[r2SCAN+rVV10] 3R-MoS2, tantalum interstitial: Bader charge of the Ta atom (defect charge +3) = 1.84 e, Bader charge of the Ta atom (defect charge +1) = 1.67 e, Bader charge of the Ta atom (defect charge 0) = 1.64 e